We ran HSE06 on O on Se's site next to a vacancy of W in 2H-WSe2 in P63/mmc (2H polytype, at the measured lattice, charge 0, Cs symmetry, local vibrational mode: the highest of 4) (remark: the ground state's spin is unsure) and found that its harmonic frequency ω is 616 cm⁻¹.

We ran RPBE//r2SCAN+rVV10 on the reaction O(surface) + 2 HF(g) → 2 F(surface) + H2O(g) on surface obtained from clean α-Al2O3(0001) by exchanging 7.3 O/nm² for 2 F apiece (1.37 nm² cell) (remark: not checked against measurements; a rebuilt layer, which a real surface needn't reach) and found that its average reaction energy from zero to this coverage is -1.99 eV and its interval-averaged reaction energy (coverage from 5.1/nm² to the current coverage) is -1.33 eV.